DFT results

- Ba4ZnIr2O10 (Cmc21): DFT-r2SCAN hole effective mass along a 6.3 m_e
- InAlSnF$_{6}$ (Cm, No. 8): r2SCAN+rVV10 effective hole mass along a direction tilted 10° from the normal to the b–c plane 2.6 m_e, hole effective mass along the b axis 4.5 m_e, hole effective mass at 10° from the c axis 15 m_e
- Th$_{3}$PN$_{3}$ (R$\bar{3}$, No. 148): DFT-r2SCAN hole eff. mass (ab plane) 2.7 m_e, hole effective mass along [001] 0.64 m_e
- monoclinic CaCuSbSe3 (P21/m, no. 11): DFT-r2SCAN hole effective mass along the b axis 0.42 m_e
- C$_{20}$H$_{14}$MnO$_{10}$ (P$\bar{1}$, No. 2): r2SCAN+rVV10 m*$_{h}$ (∥ [110]) 4.8 m_e
- LiZn$_{4}$P$_{3}$ (R$\bar{3}$m, No. 166): DFT-r2SCAN hole eff. mass (ab plane) 0.43 m_e, hole effective mass along [001] 1.4 m_e
- BaLaZnNbO6 (P1): DFT-r2SCAN effective hole mass along a direction tilted 16° from the normal to the b–c plane 0.64 m_e, hole mass 16° off [01$\bar{1}$] 0.99 m_e, hole mass 3° off [011] 11 m_e
- Li$_{4}$PmHo$_{3}$Te$_{8}$ (R$\bar{3}$m, No. 166): r2SCAN+rVV10 hole eff. mass (ab plane) 1.1 m_e, hole effective mass along [001] 0.29 m_e
- Cs$_{3}$AcSb$_{2}$O$_{6}$ (P$\bar{3}$m1, No. 164): r2SCAN+rVV10 hole eff. mass (ab plane) 2.1 m_e, hole effective mass along [001] 1.1 m_e
- RbAl(SeO$_{4}$)$_{2}$ (P$\bar{3}$, No. 147): DFT-r2SCAN hole eff. mass (ab plane) 4.5 m_e, hole effective mass along [001] 3.2 m_e
- CuFeCr$_{2}$O$_{7}$ (P1, No. 1): r2SCAN+U hole mass 17° off [10$\bar{1}$] 1.2 m_e, hole mass 11° off [101] 3.7 m_e, hole mass 19° off the (010) normal 7.1 m_e
- Ga2(SeO4)3 (R-3): DFT-r2SCAN hole eff. mass (ab plane) 13 m_e, hole effective mass along [001] 7.9 m_e
- InSiSe$_{3}$ (C2/m, No. 12): r2SCAN+rVV10 hole effective mass along the b axis 0.53 m_e, effective hole mass along a direction tilted 3° from the normal to the b–c plane 0.80 m_e, hole effective mass at 3° from the c axis 4.6 m_e
- sodium tellurate (Na$_{2}$TeO$_{4}$) (Pbcn, No. 60): DFT-r2SCAN hole effective mass along a 4.5 m_e, hole effective mass along the b axis 4.9 m_e, hole effective mass along [001] 21 m_e
- TlTaSi3O9 (P-6c2): DFT-r2SCAN hole eff. mass (ab plane) 3.6 m_e, hole effective mass along [001] 3.3 m_e
- K$_{4}$SnSe$_{4}$ (Pnma, No. 62): r2SCAN+rVV10 hole effective mass along a 1.8 m_e, hole effective mass along the b axis 4.8 m_e, hole effective mass along [001] 5.9 m_e
- PaS$_{2}$I (Pmmn, No. 59): r2SCAN+rVV10 hole effective mass along the b axis 0.74 m_e, hole effective mass along a 0.94 m_e, hole effective mass along [001] 32 m_e
- RbTlMoS$_{4}$ (Cmcm, No. 63): r2SCAN+rVV10 hole effective mass along [001] 0.50 m_e, hole effective mass along the b axis 2.0 m_e, hole effective mass along a 5.6 m_e
- HgCdAsBr (Pmma): r2SCAN+rVV10 hole effective mass along the b axis 0.19 m_e, hole effective mass along a 2.1 m_e, hole effective mass along [001] 6.7 m_e
- Na$_{2}$TlFeF$_{6}$ (R3, No. 146): r2SCAN+U hole eff. mass (ab plane) 7.3 m_e, hole effective mass along [001] 7.0 m_e
- CoTaTe$_{2}$ (P3m1, No. 156): r2SCAN+rVV10 hole eff. mass (ab plane) 2.0 m_e, hole effective mass along [001] 0.81 m_e
- Sr2ScNpO6 (P21/c): DFT-r2SCAN effective hole mass along a direction tilted 19° from the normal to the b–c plane 5.1 m_e, hole effective mass along the b axis 6.0 m_e
- Rb2PuCl6 (P63mc): r2SCAN+rVV10 hole eff. mass (ab plane) 3.5 m_e, hole effective mass along [001] 29 m_e
- BaRhNbO$_{6}$ (C2, No. 5): DFT-r2SCAN hole effective mass at 7° from the c axis 11 m_e, effective hole mass along a direction tilted 7° from the normal to the b–c plane 20 m_e, hole effective mass along the b axis 28 m_e
- monoclinic CeSSe2 (P21/m, no. 11): r2SCAN+rVV10 hole effective mass along the b axis 2.3 m_e, m$_{h}$ at 4° to [100] 2.5 m_e, hole effective mass at 4° from the normal to the ab plane 8.6 m_e
- Tl$_{2}$Pt$_{3}$SnS$_{6}$ (P$\bar{3}$m1, No. 164): DFT-r2SCAN hole eff. mass (ab plane) 2.6 m_e, hole effective mass along [001] 1.0 m_e
- Li$_{2}$CdGeBr$_{6}$ (R3, No. 146): r2SCAN+rVV10 hole eff. mass (ab plane) 2.1 m_e, hole effective mass along [001] 3.4 m_e
- SrCa$_{2}$ZnSe$_{4}$ (Cmcm, No. 63): r2SCAN+rVV10 hole effective mass along [001] 0.34 m_e, hole effective mass along the b axis 1.2 m_e, hole effective mass along a 1.7 m_e
- Mn$_{2}$HfTiO$_{6}$ (R3, No. 146): r2SCAN+U hole eff. mass (ab plane) 8.5 m_e, hole effective mass along [001] 3.6 m_e
- VHBrCl$_{6}$ (P1, No. 1): r2SCAN+rVV10 hole effective mass along [001] 1.1 m_e, m$_{h}$ at 15° to [100] 35 m_e
- ZrVCl6 (P-31c): r2SCAN+U+rVV10 hole eff. mass (ab plane) 18 m_e
- melilite-type Y$_{2}$Be$_{2}$GeO$_{7}$: DFT-r2SCAN hole eff. mass (ab plane) 4.5 m_e, hole effective mass along [001] 9.4 m_e